Computed values

Within r²SCAN, Al4C2Sn in R3m is found to have a density of states within about 0.2 eV of the Fermi level of 0.215 states/eV per atom.

Within r²SCAN, the zirconium tantalum carbide ZrTaC2 in R-3m is found to have a density of states within about 0.2 eV of the Fermi level of 0.270 states/eV per atom and a mean Fermi velocity of 7.696 10⁵ m/s.